DFT results

Task: estimate the HISS+SOC result for monoclinic ZrTaNbSi6 (zirconium tantalum niobium silicide) (space group P2).
Answer: density of states within about 0.2 eV of the Fermi level 0.174 states/eV per atom

Task: estimate the r²SCAN result for Y3CoNi2 (space group P4/mmm).
Answer: density of states within about 0.2 eV of the Fermi level 0.554 states/eV per atom, spin polarisation near the Fermi level 15.54 % and largest spin moment on one atom 1.465 μB